Simulation summary

MgSe [R3m], +3% uniaxial strain along [1-100] / r²SCAN / calculated direct gap E_g,dir 3.225 eV; vs lab value: unstrained MgSe (zincblende, F-43m): band gap 4.0 eV
zircon-type YVO4 / optB88-vdW / calculated band gap E_g 2.9 eV; vs lab value: band gap 3.8 eV